Computed values

We ran DFT (r2SCAN) on ordered Ta<sub>0.25</sub>Nb<sub>0.75</sub>Mn<sub>2</sub> in P1 and found that its formation enthalpy is 0.0 eV/atom.
When Hf<sub>4</sub>NiP in P4/mcc is calculated with DFT (r2SCAN), the formation enthalpy is -0.7 eV/atom.
We ran DFT (r2SCAN) on Cr<sub>2</sub>Pd<sub>8</sub>Si in Immm and found that its formation enthalpy is -0.3 eV/atom.
We ran DFT (r2SCAN) on Ca<sub>2</sub>RhPd<sub>3</sub>Ge<sub>4</sub> in P-4m2 and found that its formation enthalpy is -0.7 eV/atom.
We ran DFT (r2SCAN) on Eu<sub>2</sub>O<sub>2</sub>S in P-3m1 and found that its formation enthalpy is -2.8 eV/atom.
We ran r2SCAN+U+rVV10 on NaFe<sub>2</sub>I<sub>2</sub>Br<sub>6</sub> in P-1 and found that its formation enthalpy is -0.7 eV/atom.
When CrHf<sub>3</sub>Te<sub>8</sub> in R-3m is calculated with r2SCAN+rVV10, the formation enthalpy is -0.8 eV/atom.
When Rb<sub>2</sub>RhNp<sub>2</sub>S<sub>6</sub> in C2/m is calculated with r2SCAN+rVV10, the formation enthalpy is -1.5 eV/atom.
When LaPrGeCl2 in P3m1 is calculated with r2SCAN+rVV10, the formation enthalpy is -2.0 eV/atom.
When Ti2PtAu in P4/mmm is calculated with DFT (r2SCAN), the formation enthalpy is -0.7 eV/atom.
When VFeNi<sub>6</sub> in P4/mmm is calculated with DFT (r2SCAN), the formation enthalpy is -0.1 eV/atom.
When Sc<sub>4</sub>Ru<sub>3</sub>Sn in R-3m is calculated with DFT (r2SCAN), the formation enthalpy is -0.6 eV/atom.
When Ca<sub>3</sub>Rh<sub>2</sub>Si<sub>2</sub> in Pbcm is calculated with DFT (r2SCAN), the formation enthalpy is -0.8 eV/atom.
When C<sub>2</sub>H<sub>8</sub>ONI in P-1 is calculated with r2SCAN+rVV10, the formation enthalpy is -0.4 eV/atom.
When YZrCu2Ga2 in P-6m2 is calculated with DFT (r2SCAN), the formation enthalpy is -0.5 eV/atom.
We ran r2SCAN+U on Li<sub>2</sub>Ni<sub>2</sub>PdO<sub>6</sub> in C2/m and found that its formation enthalpy is -1.3 eV/atom.
We ran r2SCAN+U on LaCu3Co4O12 in Im-3 and found that its formation enthalpy is -1.3 eV/atom.
When Tl3ZnCl5 in I4/mcm is calculated with r2SCAN+rVV10, the formation enthalpy is -1.3 eV/atom.
We ran DFT (r2SCAN) on Sc<sub>2</sub>V<sub>4</sub>Co<sub>3</sub>C<sub>3</sub> in C2/c and found that its formation enthalpy is -0.5 eV/atom.
We ran DFT (r2SCAN) on MgIr<sub>3</sub>B in R-3m and found that its formation enthalpy is -0.3 eV/atom.
We ran DFT (r2SCAN) on Pd<sub>5</sub>Pt<sub>7</sub> in C2/m and found that its formation enthalpy is 0.0 eV/atom.
We ran r2SCAN+rVV10 on AgSeCl5 in C2/c and found that its formation enthalpy is -0.5 eV/atom.
When LiPt3B in P-62m is calculated with DFT (r2SCAN), the formation enthalpy is -0.6 eV/atom.
We ran DFT (r2SCAN) on La<sub>2</sub>RhGe<sub>3</sub> in P6/mmm and found that its formation enthalpy is -1.0 eV/atom.